crystal, system, functional, remark, result
"freestanding (111)-oriented HfO2 thin film 6 cation layers thick, cut from the ferroelectric orthorhombic Pca2_1 phase", "c as the polar axis, (1×2) cell, adsorbates: 2 OH⁻ (positive face) and 2 H⁺ (negative face), defects per 90 Å² cell: 2 Y_Hf and 1 V_O, dopant site: outermost cation layer at the positive polar face", LDA on r2SCAN+rVV10 geometries, not checked against measurements, solution energy relative to bixbyite Y2O3 and monoclinic HfO2 -1.173 eV per Y
(10-10) slab in vacuum with 6 cation layers cleaved from bulk wurtzite GaN (space group P6_3mc), dopants in the surface cation layer: 1 Y for Ga in a bare 2×1 cell of 33 Å², one-shot HSE06 on r2SCAN+rVV10 orbitals and geometries, not checked against measurements, solution energy (taking up rock-salt YN and giving off wurtzite GaN) 0.293 eV per Y
"free-standing GeO2(110) thin film (rutile, P42/mnm, 6 cation layers)", "2 × 1 lateral supercell, no passivation, Y_Ge ×2 and V_O ×1 per 36 Å² cell, dopants in the mid-slab layers", r2SCAN on r2SCAN+rVV10 geometries, not checked against measurements, solution energy (taking up bixbyite Y2O3 and giving off rutile GeO2) 1.251 eV per Y; absolute change on doping in the vacuum-level difference between the two faces 0.45 eV
unsupported (001) nanosheet comprising 6 cationic layers of m-Hf0.5Zr0.5O2 (P21/c), "Hf and Zr on alternating planes, 2×1 lateral cell, bare faces, 2 Y_Hf + 1 V_O in each 53 Å² cell, dopants in the outermost cation plane of the face that had the lower vacuum level prior to doping", LDA on r2SCAN+rVV10 geometries, not checked against measurements, solution energy relative to bixbyite Y2O3 and monoclinic HfO2 -0.443 eV per Y; change in vacuum level difference upon doping (initially higher-E_vac face minus initially lower-E_vac face) 0.67 eV
free-standing (101) slab of tetragonal (P42/nmc) ZrO2 with 6 cation layers, "indexed on a 3.6 × 3.6 × 5.2 Å cell, clean surfaces, 1 Y substituting for Zr and 1 interstitial H per 45 Å² cell, dopants in the surface cation layer", LDA on r2SCAN+rVV10 geometries, not checked against measurements, solution energy for uptake of bixbyite Y2O3 and H2O and release of monoclinic ZrO2 -1.961 eV per Y; change in vacuum-level offset upon doping (face nearer the dopants minus far face) -1.26 eV
a free-standing (101) film of 6 cation layers cut from anatase (I41/amd) TiO2, "2×1 cell, bare, doped with 1 Y for Ti and 1 interstitial H per 39 Å² cell, dopants in the second cation layer", one-shot HSE06 on r2SCAN+rVV10 orbitals and geometries, not checked against measurements, solution energy (taking up bixbyite Y2O3 and H2O and giving off rutile TiO2) 0.617 eV per Y